Calculated properties

According to PBEsol on r2SCAN geometries, boron in place of an tantalum atom in amorphous Ta<sub>4</sub>N<sub>5</sub> (mean across local environments, one per site) (remark: not checked against measurements; a learned potential made the glass) has a substitution energy (against bulk B and bulk Ta) of 1.51 eV.

According to BEEF-vdW on rescaled rev-vdW-DF2 geometries, a substitutional Mo atom in the top layer of Rh(111) (remark: the same calculation in rev-vdW-DF2 missed its lab check on pure metals) has a substitution energy (Mo taken from solid Mo, Rh returned to solid Rh) of -0.50 eV and a segregation energy (from the like site 4.3 Å deep, negative if this site is favored) of 0.46 eV.

According to r2SCAN+rVV10 on rescaled rev-vdW-DF2 geometries, Pd substituting for one Si atom at a depth of 4.4 Å in Si-terminated C54 TiSi<sub>2</sub>(111) (a < b < c setting) (remark: the same calculation in rev-vdW-DF2 missed its lab check on pure metals; the clean surface is partly reconstructed) has a substitution energy (Pd taken from solid Pd, Si returned to solid Si) of 0.74 eV.

At the rev-vdW-DF2 level, a γ-TiAl(110) slab with one S-for-Al substitution in the top atomic layer of its Al-terminated surface (Miller indices refer to the four-atom cell) (remark: this method missed its lab check on pure metals) shows a substitution energy (S taken from gaseous H2S minus H2, Al returned to solid Al) of -1.55 eV and a segregation energy (from the like site 5.5 Å deep, negative if this site is favored) of -1.64 eV.

According to BEEF-vdW on rescaled rev-vdW-DF2 geometries, Mg in place of one Co atom 3.0 Å below the Co/Si-terminated CoSi(100) surface (remark: the same calculation in rev-vdW-DF2 missed its lab check on pure metals; the clean slab may be magnetic) has a substitution energy (Mg taken from solid Mg, Co returned to ferromagnetic solid Co) of 1.91 eV.

At the RPBE on rescaled rev-vdW-DF2 geometries level, Ga_Zr in ZrSi<sub>2</sub>(021) (Si-terminated, site depth 4.3 Å) (axes c < a < b) (remark: the same calculation in rev-vdW-DF2 missed its lab check on pure metals) shows a substitution energy (Ga taken from gaseous GaH3 minus 3/2 H2, Zr returned to solid Zr) of 3.31 eV.

According to RPBE on rescaled rev-vdW-DF2 geometries, W in place of one Pd atom 3.9 Å below the Pd(100) surface (remark: the same calculation in rev-vdW-DF2 missed its lab check on pure metals) has a substitution energy (W taken from solid W, Pd returned to solid Pd) of -1.33 eV.

According to RPBE on rescaled rev-vdW-DF2 geometries, F in place of one Mo atom 3.0 Å below the Mo(100) surface (F relaxes off the site) (remark: the same calculation in rev-vdW-DF2 missed its lab check on pure metals) has a substitution energy (F taken from gaseous HF minus ½ H2, Mo returned to solid Mo) of 3.77 eV and a segregation energy (from the like site 4.6 Å deep, negative if this site is favored) of -0.65 eV.

At the RPBE on rescaled rev-vdW-DF2 geometries level, Mo in place of one Ir atom 4.4 Å below the Ir(111) surface (remark: the same calculation in rev-vdW-DF2 missed its lab check on pure metals) shows a substitution energy (Mo taken from solid Mo, Ir returned to solid Ir) of -1.24 eV.

According to rev-vdW-DF2, Ni in place of one Al atom 4.3 Å below the Al/Rh-terminated RhAl(110) surface (remark: this method missed its lab check on pure metals) has a substitution energy (Ni taken from ferromagnetic solid Ni, Al returned to solid Al) of 2.18 eV.

According to rev-vdW-DF2, F in place of one Al atom 4.7 Å below the Al(111) surface (F relaxes off the site) (remark: this method missed its lab check on pure metals) has a substitution energy (F taken from gaseous HF minus ½ H2, Al returned to solid Al) of 0.03 eV.

At the RPBE on rescaled rev-vdW-DF2 geometries level, Ti in place of one Si atom 2.5 Å below the Si-terminated tetragonal WSi2(112) surface (remark: the same calculation in rev-vdW-DF2 missed its lab check on pure metals) shows a substitution energy (Ti taken from solid Ti, Si returned to solid Si) of 0.24 eV and a segregation energy (from the like site 4.4 Å deep, negative if this site is favored) of -0.38 eV.

According to rev-vdW-DF2, substitutional Zn at the Sc site 2.6 Å below the Al/Sc-terminated Al<sub>3</sub>Sc(111) surface (remark: this method missed its lab check on pure metals) has a substitution energy (Zn taken from solid Zn, Sc returned to solid Sc) of 2.24 eV and a segregation energy (from the like site 4.9 Å deep, negative if this site is favored) of -0.54 eV.

At the rev-vdW-DF2 level, Ru_Ta in TaSi<sub>2</sub>(10-12) (Si-terminated, site depth 3.3 Å) (remark: this method missed its lab check on pure metals) shows a substitution energy (Ru taken from solid Ru, Ta returned to solid Ta) of 0.46 eV and a segregation energy (from the like site 4.2 Å deep, negative if this site is favored) of -0.27 eV.

At the r2SCAN level, Ta on W's site in amorphous W4N (mean over sites) (remark: not checked against measurements; a learned potential made the glass) shows a substitution energy (against bulk Ta and bulk W) of -0.48 eV.

According to RPBE on rescaled rev-vdW-DF2 geometries, Ti_Nb in NbSi<sub>2</sub>(10-12) (Si-terminated, site depth 3.3 Å) (remark: the same calculation in rev-vdW-DF2 missed its lab check on pure metals) has a substitution energy (Ti taken from solid Ti, Nb returned to solid Nb) of 0.01 eV and a segregation energy (from the like site 4.1 Å deep, negative if this site is favored) of -0.11 eV.